First-principles data

Calculations on ZrBeC in P63/mmc with r²SCAN yield a density of 5.99 g/cm³, an energy above competing phases of 71 meV/atom, a cohesive energy of 6.34 eV/atom and a states at Fermi level of 0.11 per eV per atom.